Computed values

Within r2SCAN, sodium hexafluorohafnate (P-1) is found to have a density ρ of 4.89 g/cm³ and a cohesive energy of the solid of 5.19 eV per atom.
Within r2SCAN, Y2O2(SO4) (I-42m) is found to have a density ρ of 4.45 g/cm³, an E_compound − E_competing phases of 61 meV atom⁻¹ and a cohesive energy of the solid of 6.03 eV per atom.
tungsten phosphide (P-6m2) was studied in PBEsol, where its density ρ equals 12.51 g/cm³ and its D(EF) equals 0.37 per eV per atom. In the lab, WP (Pnma) shows a density of 12.4 g/cm³.
fcc vanadium dihydride was studied in PBE, where its density ρ equals 4.72 g/cm³, its cohesive energy of the solid equals 3.52 eV per atom and its D(EF) equals 0.46 per eV per atom. Experiment gives VH2 (Fm-3m) a density of 4.51 g/cm³ and a cohesive energy of 3.42 eV per atom.